Calculated properties

m-phase Hf0.5Zr0.5O2 (P21/c) with a titanium content of 9.38% of all cations, stress-free, Zr15Hf14Ti3O64 SQS supercell, one configuration by r2SCAN (remark: not checked against measurements) => energy difference from the polar Pca2_1 phase, E − E(Pca2_1) -56.0 meV per formula unit
antipolar orthorhombic (Pbca) Hf0.5Zr0.5O2 with Pb on 3.12% of the cation sites and compensating vacancies on 1.56% of the O sites, stress-free, one quasi-random Zr16Hf15PbO63 cell by r2SCAN+rVV10 (remark: not checked against measurements) => energy difference from the polar Pca2_1 phase, E − E(Pca2_1) -12.6 meV per formula unit
tetragonal (P42/nmc) ZrO2 with In on 3.12% of the cation sites and Ta on 3.12% of the cation sites, stress-free, one quasi-random Zr30InTaO64 cell by r2SCAN+rVV10 (remark: this method missed its lab check) => energy difference from the polar Pca2_1 phase, E − E(Pca2_1) 29.4 meV per formula unit
t-phase (P42/nmc) HfO2 with Y and Ge dopants on 12.5% and 6.25% of the cation sites and compensating vacancies on 3.12% of the O sublattice, stress-free, Hf26Y4Ge2O62 SQS supercell, one configuration by PBEsol (remark: the same calculation in r2SCAN+rVV10 missed its lab check; the tetragonal cell is distorted, and is tetragonal only on average) => energy difference from the polar Pca2_1 phase, E − E(Pca2_1) -32.0 meV per formula unit
monoclinic (P21/c) HfO2 with V on 6.25% of the cation sites and N on 3.12% of the anion sites, stress-free, one quasi-random Hf30V2O62N2 cell by r2SCAN (remark: not checked against measurements) => energy difference from the polar Pca2_1 phase, E − E(Pca2_1) -64.7 meV per formula unit
gadolinium- and niobium-codoped HfO2, space group Pbcn (No. 60), cation-site fractions 6.25% Gd and 6.25% Nb, stress-free, Hf28Gd2Nb2O64 SQS supercell, one configuration by HSE06 on r2SCAN+rVV10 geometries (remark: not checked against measurements) => energy difference from the polar Pca2_1 phase, E − E(Pca2_1) -5.7 meV per formula unit
ZrO2 in the tetragonal P42/nmc structure with Ca replacing 6.25% of the cations, charge-balanced by vacancies on 3.12% of the O sites, stress-free, Zr30Ca2O62 SQS supercell, one configuration by r2SCAN (remark: the same calculation in r2SCAN+rVV10 missed its lab check; the polar phase is strongly distorted) => energy difference from the polar Pca2_1 phase, E − E(Pca2_1) -19.2 meV per formula unit
antipolar orthorhombic (Pbca) ZrO2 with In on 6.25% of the cation sites and Ta on 6.25% of the cation sites, stress-free, one quasi-random Zr28In2Ta2O64 cell by HSE06 on r2SCAN+rVV10 geometries (remark: not checked against measurements) => energy difference from the polar Pca2_1 phase, E − E(Pca2_1) -5.2 meV per formula unit
Pbca-phase HfO2:Ca (Ca on 3.12% of cation sites) with compensating vacancies on 1.56% and further uncompensated vacancies on 1.56% of O sites, stress-free, Hf31CaO62 SQS supercell, one configuration by LDA (remark: not checked against measurements) => energy difference from the polar Pca2_1 phase, E − E(Pca2_1) -15.4 meV per formula unit
antipolar orthorhombic Pbca HfO2 with cation fractions of 6.25% lanthanum and 6.25% niobium, stress-free, Hf28La2Nb2O64 SQS supercell, one configuration by HSE06 on r2SCAN+rVV10 geometries (remark: not checked against measurements) => energy difference from the polar Pca2_1 phase, E − E(Pca2_1) -10.1 meV per formula unit
Y/Sc co-doped Hf0.5Zr0.5O2 (3.12/3.12 cat.%, antipolar o-phase, Pbca) with 1.56% of its O sites vacant for charge balance, stress-free, Hf15Zr15YScO63 SQS supercell, one configuration by r2SCAN+rVV10 (remark: not checked against measurements) => energy difference from the polar Pca2_1 phase, E − E(Pca2_1) -13.2 meV per formula unit
antipolar o-HfO2 (Pbca) with 12.5% Gd cation substitution compensated by 3.12% vacancies on the O sublattice, stress-free, Hf28Gd4O62 SQS supercell, one configuration by LDA (remark: not checked against measurements) => energy difference from the polar Pca2_1 phase, E − E(Pca2_1) -2.3 meV per formula unit